Computed values

When a neutral native oxygen interstitial in Ge2MgO7Zr (space group C2, No. 5) (33-atom simulation cell, with respect to the elemental phases) is calculated with r2SCAN+rVV10, the formation energy E_f is 2.18 eV. When a neutral vacant gold site (site 1 of 7) in Au14InPd (space group Amm2, No. 38) (32-atom simulation cell, with respect to the elemental phases) is calculated with DFT-PBEsol, the formation energy E_f is 0.54 eV. We ran DFT (r2SCAN) on W substituting for Ag in delafossite AgInO2 (space group R-3m) (1 in 7) (remark: doubtful: the moment doesn't fit the electron count, so bands are partly filled on this k-mesh) and found that its cell spin magnetic moment is 1.519 μB and its maximum site-projected spin moment is 0.628 μB. When an atomically thin sheet of S3TeW2 (space group P2/m, No. 10) (2 layers thick) is calculated with rVV10, the valence band maximum below the vacuum level is 5.76 eV. We ran DFT-PBEsol on Sn2Ge2BSi7 (space group P1) (middle pair) (remark: doubtful: the reference from which the result counts may be unsound) and found that its pair interaction energy E_int (negative values indicate attraction) is 0.176 eV. We ran hybrid DFT (HSE06) on a neutral vacant arsenic site (site 4 of 6) in As6Mo3Nb (space group Cm, No. 8) (30-atom simulation cell, with respect to the elemental phases) (remark: doubtful: it includes the strain energy of another functional's geometry) and found that its formation energy E_f is 3.32 eV. We ran DFT-PBEsol on RhPt (space group P4/nmm) and found that its heat of formation is -0.02 eV/atom. We ran PET-OMAD-S (machine-learned potential) on C2Hf3P2Zr3 (space group Cm, No. 8) and found that its cell volume per atom is 15.9 Å3/atom. When Al4HfTi2 (space group I4/mmm, No. 139) is calculated with DFT (r2SCAN), the electronic density of states near the Fermi level (within about 0.4 eV) is 0.666 states/eV per atom. We ran PET-OMAD-S (machine-learned potential) on a substitutional vanadium impurity at the tantalum site in A15 SnTa3 (1 out of 24) and found that its substitution energy E_sub is 0.12 eV. When Ag8Au (110) (space group I4/mmm, No. 139) (6.1 Å thick layer) is calculated with DFT (r2SCAN) (remark: doubtful: the k-mesh, or the interpolation on it, may be too coarse), the electronic density of states near the Fermi level (within about 0.2 eV) is 0.324 states/eV per atom. When Cu2Se2Sr (space group P-3m1, No. 164) is calculated with hybrid DFT (HSE06), the cell volume per atom is 21.4 Å3/atom. When Ga2RhSc4Zn (space group R-3m, No. 166) is calculated with HISS, the electronic density of states near the Fermi level (within about 0.4 eV) is 0.355 states/eV per atom. When a substitutional mercury impurity at the indium site in AgIn2Mg9 (space group P4/mmm, No. 123) (1 out of 8) is calculated with hybrid DFT (HSE06), the electronic density of states near the Fermi level (within about 0.4 eV) is 0.367 states/eV per atom. We ran r2SCAN+D4 on ClCs3F2 (space group P-3m1, No. 164) and found that its computed band gap is 5.61 eV. When a neutral vacant rhodium site in Al3Rh4Ti (space group P4/mmm, No. 123) (32-atom simulation cell) is calculated with DFT (r2SCAN), the electronic density of states near the Fermi level (within about 0.4 eV) is 0.382 states/eV per atom. When an atomically thin sheet of SSb2Te2 (space group R-3m, No. 166) (layer number N = 1) is calculated with r2SCAN+rVV10, the energy of cleavage is 0.31 J m⁻². When neutral antisite copper on the palladium sublattice (next to 6 Cu, 3 In and 3 Pd) in Cu3In2Pd4 (space group C2/m, No. 12) (36-atom simulation cell, with respect to the elemental phases) is calculated with optB88-vdW (remark: doubtful: it includes the strain energy of another functional's geometry), the formation energy E_f is 0.50 eV. When BaGa2Ir (11-20) (space group R-3m, No. 166) (8.6 Å thick layer) is calculated with DFT-PBEsol, the electron work function is 3.37 eV. We ran vdW-DF3-opt1 on MgPdRhSc (110) (space group F-43m, No. 216) (4.5 Å thick layer) and found that its electron work function is 4.08 eV. We ran TASK on As2Cd (001) (space group P41212, No. 92) (5.1 Å thick layer) and found that its conduction band minimum below the vacuum level is 2.78 eV. When a substitutional oxygen impurity at the carbon site (site 1 of 2) in AlC3Nb4 MAX phase (16.7% O doping) is calculated with DFT (r2SCAN), the lattice parameter a is 3.151 Å, the unit-cell edge length c is 24.33 Å, the average nearest-neighbor distance at the 6-coordinate dopant site is 2.373 Å and the volume change per atom is 0.781 %. We ran r2SCAN+rVV10 on a neutral W vacancy (next to 6 Se) in W2MoSe2Te4 (space group P3m1) (36-atom cell) (remark: doubtful: the moment doesn't fit the electron count, so bands are partly filled on this k-mesh) and found that its cell spin magnetic moment is 1.558 μB and its maximum site-projected spin moment is 0.323 μB. We ran HISS on Ga2Pd7Sc (100) (space group I4/mmm, No. 139) (6.0 Å thick layer) (remark: doubtful: it includes the strain energy of another functional's geometry) and found that its specific surface energy is 1.52 J m⁻². We ran DFT (r2SCAN) on a substitutional phosphorus impurity at the germanium site (next to 2 Ge and 2 Sn) in GeSn (space group Cm, No. 8) (1 out of 18) and found that its substitution energy E_sub is 0.39 eV. We ran DFT (LDA) on a substitutional arsenic impurity at the selenium site (site 3 of 3) in a sheet of In4SSe3 (1 out of 12) (remark: doubtful: it includes the strain energy of another functional's geometry) and found that its substitution energy E_sub is 1.92 eV. We ran hybrid DFT (HSE06) on a neutral Cu vacancy (next to 3 Ag and 9 Cu) in Ag2Cu7 (space group C2/m) (27-atom cell) and found that its electronic density of states near the Fermi level (within about 0.4 eV) is 0.234 states/eV per atom. When Al2N6Sc3Y (space group Cm, No. 8) is calculated with evGW0@r2SCAN, the computed band gap is 1.53 eV. We ran r2SCAN+D3(BJ) on neutral antisite gold on the cesium sublattice in Au2CsK3Sb2 (space group Pm, No. 6) (32-atom simulation cell, with respect to the elemental phases) and found that its formation energy E_f is 1.34 eV. We ran mTASK on O4SiSr2 (001) (space group Fddd, No. 70) (9.7 Å thick layer) and found that its valence band maximum below the vacuum level is 5.61 eV. When neutral antisite ruthenium on the molybdenum sublattice in IrMoRuW (space group Pmmm, No. 47) (32-atom simulation cell) is calculated with SG4, the electronic density of states near the Fermi level (within about 0.4 eV) is 0.773 states/eV per atom. When a neutral Sb vacancy (site 2 of 3) in InAl3PSb3 (space group Pmm2) (32-atom cell) is calculated with DFT (r2SCAN) (remark: doubtful: the cell, or its vacuum, may be too small for this result), the average displacement of first-nearest-neighbor atoms away from the defect site is 0.092 Å and the maximum displacement of a host atom from its unrelaxed position is 0.774 Å.